{"compound": "hexagonal SrTl₂P₂", "space_group": "P6₃/mmc, No. 194", "method": "PET-OMAD-S+D3(BJ) (machine-learned potential)", "C44 [GPa]": 9.84, "Poisson's ratio (Voigt–Reuss–Hill average)": 0.331, "polycrystalline longitudinal sound velocity [km s⁻¹]": 3.275, "polycrystalline transverse sound velocity [km s⁻¹]": 1.646, "elastic-constant Debye temperature TD [K]": 185.5}
{"compound": "tetragonal Ni₂CdZn₂Se₅", "space_group": "I-4m2, No. 119", "method": "PET-OMat-S (machine-learned potential)", "C44 [GPa]": 19.64, "Poisson's ratio (Voigt–Reuss–Hill average)": 0.377, "polycrystalline longitudinal sound velocity [km s⁻¹]": 3.891, "polycrystalline transverse sound velocity [km s⁻¹]": 1.729, "elastic-constant Debye temperature TD [K]": 205.2}
{"compound": "tetragonal Pd₆CdSb", "space_group": "P4/mmm, No. 123", "method": "PET-OMAD-S (machine-learned potential)", "C44 [GPa]": 67.36, "Poisson's ratio (Voigt–Reuss–Hill average)": 0.358, "polycrystalline longitudinal sound velocity [km s⁻¹]": 4.446, "polycrystalline transverse sound velocity [km s⁻¹]": 2.089, "elastic-constant Debye temperature TD [K]": 280.1}
{"compound": "trigonal Ta₄Mo₂C₃", "space_group": "P3m1, No. 156", "method": "DFT-PBEsol", "C44 [GPa]": 129.6, "Poisson's ratio (Voigt–Reuss–Hill average)": 0.269, "polycrystalline longitudinal sound velocity [km s⁻¹]": 5.961, "polycrystalline transverse sound velocity [km s⁻¹]": 3.350, "elastic-constant Debye temperature TD [K]": 470.2}
{"compound": "tetragonal NbVO₅", "space_group": "P4/nmm, No. 129", "method": "PET-MAD-S 1.6 (machine-learned potential)", "C44 [GPa]": 41.62, "Poisson's ratio (Voigt–Reuss–Hill average)": 0.252, "polycrystalline longitudinal sound velocity [km s⁻¹]": 5.868, "polycrystalline transverse sound velocity [km s⁻¹]": 3.377, "elastic-constant Debye temperature TD [K]": 468.5}
{"compound": "TiGe2O6", "space_group": "P-31m", "system": "on the lattice of ZrGe2O6", "method": "MACE-MPA-0 (machine-learned potential)", "C44 [GPa]": 93.16, "Poisson's ratio (Voigt–Reuss–Hill average)": 0.223, "polycrystalline longitudinal sound velocity [km s⁻¹]": 7.176, "polycrystalline transverse sound velocity [km s⁻¹]": 4.287, "elastic-constant Debye temperature TD [K]": 637.4}
{"compound": "rhombohedral Sc₃MoHf₃N₈", "space_group": "R-3m, No. 166", "method": "MACE-MPA-0 (machine-learned potential)", "C44 [GPa]": 134.1, "Poisson's ratio (Voigt–Reuss–Hill average)": 0.230, "polycrystalline longitudinal sound velocity [km s⁻¹]": 6.943, "polycrystalline transverse sound velocity [km s⁻¹]": 4.111, "elastic-constant Debye temperature TD [K]": 594.4}
{"compound": "In3AlP2As2", "space_group": "P3m1", "method": "PET-MAD-S 1.6 (machine-learned potential)", "C44 [GPa]": 26.14, "Poisson's ratio (Voigt–Reuss–Hill average)": 0.292, "empirical Vickers hardness estimate [GPa]": 4.648, "polycrystalline longitudinal sound velocity [km s⁻¹]": 4.713, "polycrystalline transverse sound velocity [km s⁻¹]": 2.554, "elastic-constant Debye temperature TD [K]": 287.7}
{"compound": "WCo4NiSi9", "space_group": "R3m", "method": "MACE-MPA-0 (machine-learned potential)", "C44 [GPa]": 69.37, "Poisson's ratio (Voigt–Reuss–Hill average)": 0.333, "polycrystalline longitudinal sound velocity [km s⁻¹]": 6.746, "polycrystalline transverse sound velocity [km s⁻¹]": 3.375, "elastic-constant Debye temperature TD [K]": 474.9}
{"compound": "rhombohedral Ga₃Ge₂", "space_group": "R-3m, No. 166", "method": "MACE-MPA-0 (machine-learned potential)", "remark": "doubtful: it relaxed to a cell whose proportions differ from the given one's by over 8%", "C44 [GPa]": 26.21, "Poisson's ratio (Voigt–Reuss–Hill average)": 0.375, "polycrystalline longitudinal sound velocity [km s⁻¹]": 3.069, "polycrystalline transverse sound velocity [km s⁻¹]": 1.373, "elastic-constant Debye temperature TD [K]": 170.1}
{"compound": "tetragonal TaMnPt₆", "space_group": "P4/mmm, No. 123", "method": "PET-OMat-S (machine-learned potential)", "C44 [GPa]": 127.6, "Poisson's ratio (Voigt–Reuss–Hill average)": 0.315, "polycrystalline longitudinal sound velocity [km s⁻¹]": 4.340, "polycrystalline transverse sound velocity [km s⁻¹]": 2.257, "elastic-constant Debye temperature TD [K]": 300.9}
{"compound": "LiHg2GaTe4", "space_group": "I-4", "method": "MACE-MPA-0 (machine-learned potential)", "C44 [GPa]": 16.37, "Poisson's ratio (Voigt–Reuss–Hill average)": 0.302, "polycrystalline longitudinal sound velocity [km s⁻¹]": 2.621, "polycrystalline transverse sound velocity [km s⁻¹]": 1.395, "elastic-constant Debye temperature TD [K]": 143.5}
{"compound": "tetragonal CdMn₂Rh₃", "space_group": "P4/mmm, No. 123", "method": "PET-OMat-S (machine-learned potential)", "C44 [GPa]": 82.93, "Poisson's ratio (Voigt–Reuss–Hill average)": 0.314, "polycrystalline longitudinal sound velocity [km s⁻¹]": 4.818, "polycrystalline transverse sound velocity [km s⁻¹]": 2.510, "elastic-constant Debye temperature TD [K]": 340.2}
{"compound": "tetragonal Co₄Rh₅Zn", "space_group": "P4/mmm, No. 123", "method": "MACE-MPA-0 (machine-learned potential)", "C44 [GPa]": 127.4, "Poisson's ratio (Voigt–Reuss–Hill average)": 0.295, "polycrystalline longitudinal sound velocity [km s⁻¹]": 5.688, "polycrystalline transverse sound velocity [km s⁻¹]": 3.065, "elastic-constant Debye temperature TD [K]": 432.1}
{"compound": "tetragonal Ti₆RuCu", "space_group": "I4/mmm, No. 139", "method": "PET-MAD-S 1.6 (machine-learned potential)", "C44 [GPa]": 83.85, "Poisson's ratio (Voigt–Reuss–Hill average)": 0.303, "polycrystalline longitudinal sound velocity [km s⁻¹]": 5.548, "polycrystalline transverse sound velocity [km s⁻¹]": 2.947, "elastic-constant Debye temperature TD [K]": 390.9}
{"compound": "tetragonal Ga₃PAs₂", "space_group": "I-4m2, No. 119", "method": "GFN1-xTB (tight binding)", "C44 [GPa]": 39.54, "Poisson's ratio (Voigt–Reuss–Hill average)": 0.276, "empirical Vickers hardness estimate [GPa]": 4.813, "polycrystalline longitudinal sound velocity [km s⁻¹]": 4.731, "polycrystalline transverse sound velocity [km s⁻¹]": 2.633, "elastic-constant Debye temperature TD [K]": 304.9}